DFT results

SevenNet-l3i5 (machine-learned potential) run on Sn6Ru4Ce [I-42m] finished: formation energy per atom = -0.35 eV/atom